At the LDA level, WMo3N4 [P3m1] (+1.6% biaxial strain in the (0001) plane, other dimensions held) shows a computed E_gap of 0.0 eV.
According to BLYP+U, Sr2TiSnO6 [No. 123] has a computed E_gap of 2.0 eV.
At the MACE-MPA-0 (machine-learned potential) level, WCrSb2 [No. 187] (remark: not the ground state; doubtful: it relaxed to a cell whose proportions differ from the given one's by over 8%) shows a shear modulus (VRH average) of 49.95 GPa, a Young's modulus (Voigt–Reuss–Hill average) of 122.8 GPa, a c11 of 110.3 GPa, a c12 of 31.14 GPa, a c13 of 73.90 GPa and a c33 of 146.9 GPa.
At the GW (G0W0 from PBE) level, ordered AlP0.5As0.5 [No. 156] (under uniaxial strain of +3% in the [0001] direction) shows a computed E_gap of 1.8 eV.
At the PBE level, Sc5Al2N7 [No. 166] shows a formation energy of -1.7 eV per atom.
At the PBE level, ordered CdS0.5Se0.5 [No. 115] (+1.5% (110) biaxial strain) shows a mean atomic volume of 28 Å³ per atom.
At the r2SCAN level, chalcopyrite silver gallium selenide shows a formation energy of -0.5 eV per atom. As measured, AgGaSe2 (I-42d) has a formation enthalpy of -239.4 kJ/mol (298 K, EMF).
According to PBE, ordered Zn0.5Cd0.5Bi2O6 [No. 6] (+1.6% (100) biaxial strain) has a distance from zinc to the furthest atom in its first coordination sphere of 2.272 Å and an out-of-plane strain ε⊥ for the (100) orientation of -1.258 %.